Computed values

Task: estimate the vdW-DF2 result for AlSc2 [#194].
Answer: spin moment of scandium 0.00 μB